rhombohedral Co3Al3Si [R-3m]
functional: PET-OMat-S (machine-learned potential)
incompressibility: 160 GPa

trigonal Ta2WVSe8 [P3m1], on the lattice of Ta2WVS8
functional: r²SCAN+rVV10
remark: doubtful: the cells may be in different spin or electronic states, so their differences needn't come from the stated change
total magnetic moment per atom: 0.18 μB/atom

trigonal RbCrSe2O8 [P-3]
functional: r2SCAN
remark: doubtful
electron effective mass: 3.52 mₑ

rhombohedral Co2IrAl4 [R-3m], on the lattice of Co2NiAl4
functional: r2SCAN
C33: 354.9 GPa
C44: 96.84 GPa
ν_VRH: 0.272
polycrystalline longitudinal sound velocity: 6.781 km s⁻¹
vt (polycrystal): 3.795 km s⁻¹
θD from elastic constants: 538.9 K

rhombohedral CdMn3Se2Te2 [R3m]
functional: HSE06
remark: not the ground state
atomic volume: 30.2 Å^3/atom

Y2ScAlN4 [I-4m2]
functional: PET-MAD-S 1.6 (machine-learned potential)
min. optical phonon freq. at Γ (imag. as negative): -292.2 1/cm

Sc3HfAg4 [I4/mmm], I4/mmm order with 50% unlike pairs
functional: PBEsol
incompressibility: 100 GPa

tetragonal Sc2ZrPd [P4/mmm]
functional: PBEsol+DMFT
largest screened d-shell local moment in the paramagnetic phase: 0.000 Bohr magnetons
largest instantaneous d-shell moment m_inst: 0.737 Bohr magnetons
quasiparticle mass renormalization: 1.001

Nb2BiS6 [C2/m]
functional: r2SCAN
atomic volume: 23.6 Å^3/atom

TiWCo5RhAl4 [Pmmm]
functional: r2SCAN
remark: doubtful: it includes the strain energy of another functional's geometry
E_f: -0.43 eV/atom

tetragonal PtNi6Cu [P4/mmm]
functional: MACE-MPA-0 (machine-learned potential)
E_f: -0.01 eV/atom

triclinic Mg2Cd3Hg3Se2Te6 [P1]
functional: MACE-MPA-0 (machine-learned potential)
E_f: -0.49 eV/atom

Y4TiN5 [I4/m]
functional: r2SCAN
atomic volume: 13.5 Å^3/atom

orthorhombic Hf4Ti2SiGe3 [Amm2], +1.2% uniaxial strain along [100]
functional: r2SCAN
longest Ge bond length in the first coordination shell: 2.848 Å
mean transverse strain ε_trans: -0.323 %

rhombohedral La3S4 [R-3m]
functional: HSE06
DOS near EF (about ±0.2 eV): 0.255 states/eV per atom

Ca2NCl [R-3m], +3% shear strain between [1-100] and [11-20]
functional: PBEsol
calculated direct band gap: 2.189 eV